Simulation summary

With HSE06 on r2SCAN geometries, we obtain for an O atom (bonded to 1 In, 1 Ga and 1 Zn; 2.73 Å from the defect) at an O vacancy (charge +2; the missing O was bonded to 1 In, 1 Ga and 2 Zn; nearest metals Zn at 1.8 Å, Zn at 1.8 Å, Ga at 2.7 Å, In at 3.0 Å and Zn at 3.0 Å) in amorphous InGaZnO4 generated with a cooling rate of 3 K/ps (remark: such values missed their lab check; a learned potential made the glass; includes a lasting rearrangement of the glass; the sign means little, as η is near 1) a NQCC C_Q for ¹⁷O of -4.93 MHz.
Calculations on O-site F in amorphous Ga-Zn mixed oxide ([Ga]:[Zn] = 2:1) (on a threefold O site with Ga neighbors at 1.87, 1.90 and 1.94 Å in the pristine host, Fermi energy at the conduction band edge, with respect to ½F2 and ½O2) with DD-PBE0 (remark: a learned potential made the glass; not checked against measurements; one site in one model) yield a formation energy in charge state +1 of 1.36 eV and a formation energy in charge state -1 of 0.00 eV.
With RPBE-D3//r2SCAN+rVV10, we obtain for iPrOH adsorbed on amorphous SiO2 with 2.1 OSiMe3 and 2.1 OH per nm² (molecular adsorption, coverage 0.69 nm⁻²) (remark: not checked against measurements; distant slab atoms move, so it may depend on the cell's size; one small patch, and a learned potential made the glass; the surface is metastable, as it has a lower form) an E_slab+ads − E_slab − E_ads,free of -0.73 eV.
Calculations on cubic rocksalt (B1) Al0.67Sc0.33N with 4.17% lanthanum substitution on the cation sublattice (unstressed, disorder represented by a single Al30Sc16La2N48 quasirandom cell) with GGA-PBEsol (remark: not checked against measurements) yield a lattice constant a of 4.282 Å.
Calculations on CNH2(ads) on Al3Ta(110) with Al termination with rev-vdW-DF2 yield a shortest C-Al distance (adsorbate C, surface Al) of 1.93 Å, a shortest C-Ta distance (adsorbate C, surface Ta) of 2.13 Å, a shortest N-Al distance (adsorbate N, surface Al) of 2.09 Å, an intramolecular C–N bond length of the adsorbed species of 1.45 Å and a d_max(N-H) within the adsorbate of 1.03 Å.
With rev-vdW-DF2//r2SCAN+rVV10, we obtain for thiophene adsorbed on bare ruthenium(0001) (cell footprint 1.01 nm²) (remark: this method missed its lab check on desorption) an adsorption energy of the intact molecule, negative when bound of -2.62 eV.
With r2SCAN ΔSCF, we obtain for a defect pair of the O self-interstitial and the O self-interstitial in β-gallium oxide (charge -2, atom: O with 4 Ga at 1.92 to 2.19 Å and 1 O at 2.25 Å, 2.3 Å from the defect) (remark: such values missed their lab check) an O 1s core-level shift relative to the same site in the perfect crystal of -1.25 eV, an O 1s core-level binding energy shift relative to the average over O sites in the perfect crystal of -1.15 eV, an initial-state contribution to the O 1s core-level shift relative to the same site in the perfect crystal of -1.21 eV and a final-state contribution to the O 1s core-level shift relative to the same site in the perfect crystal of -0.04 eV.
Calculations on an isolated pair of neutral Zn and Rh atoms (lowest electronic state found, spin-unrestricted) with scalar-relativistic r2SCAN yield a spin-squared expectation value ⟨S²⟩ at 2.2 Å of 1.00.
Calculations on bond cleavage in isolated Cr(CO)5⁻ giving Cr(CO)4⁻ + CO with ωB97M-V//ωB97X-D3(BJ) (remark: not checked against measurements) yield an energy of dissociation at 0 K of 1.92 eV.
With HSE06 hybrid DFT, we obtain for wurtzite AlN doped with 25% In on the cation sites (zero stress, single Al36In12N48 SQS, monodomain state) (remark: not checked against measurements) an e33 of 1.34 C/m², an e31 of -0.59 C/m², an e15 of -0.37 C/m² and an e31,f piezoelectric coefficient of a substrate-clamped film of -1.00 C/m².
With GGA-PBEsol, we obtain for a single Ru adatom on Pt(111) (remark: the same calculation in r2SCAN+rVV10 missed its lab check on barriers) a hopping diffusion barrier E_hop along the lowest-barrier direction of 0.269 eV.
Calculations on neodymium-doped HfO2, monoclinic P21/c polymorph, 6.25% cation-site substitution, 1.56% of O sites vacant as compensation (unstressed, disorder represented by a single Hf30Nd2O63 quasirandom cell) with DFT-LDA (remark: not checked against measurements) yield a ⟨ε∞⟩ of 4.96.
With r2SCAN meta-GGA, we obtain for Hf-site Re in baddeleyite-type hafnium oxide (spin state with total moment 2 μB for defect charge +1 and 3 μB for defect charge 0) (remark: a lower electronic state was found; the host also self-traps holes; such values missed their lab check) an emission FWHM at 0 K for hole capture in charge state 0 of 0.46 eV.
Calculations on a free-standing (110) slab, 0.8 nm thick, of cobalt aluminide (Pm-3m) (4-atomic-layer-thick film) with GGA-PBEsol yield an optimized spacing between layers 1 and 2, counted from the top surface of 2.008 Å, an optimized spacing between layers 2 and 3, counted from the top surface of 1.983 Å and an optimized spacing between layers 3 and 4, counted from the top surface of 2.008 Å.
With r2SCAN-D4/SMD//B3LYP-D4, we obtain for the aqueous cleavage of the Si-O bond of Si(OH)2-O in the ring Si(OH)2O(Si(OH)2O)3 (a cluster model of SiO2) by HF2⁻ (associative alternative to the lowest reaction path identified, at 1 M etchant with 3 more explicit waters) (remark: this method missed its lab check) a ΔG‡ at 25 °C (maximum rise in G from the reactants or any prior minimum) of 52.4 kJ/mol.
Calculations on Al(C2H5)* + H* -> Al* + C2H6* on RhAl(110) (Al/Rh termination) with harmonic transition-state theory on rev-vdW-DF2 (remark: this method missed its lab check on barriers) yield a log10 of the forward rate constant in s⁻¹ at 200 °C, per site at unit coverages of -5.3, a log10 of the forward rate constant in s⁻¹ at 300 °C, per site at unit coverages of -2.1, a log10 of the forward rate constant in s⁻¹ at 400 °C, per site at unit coverages of 0.1 and a log10 of the site-normalized backward rate constant in s⁻¹ at unit coverages, 300 °C of 3.1.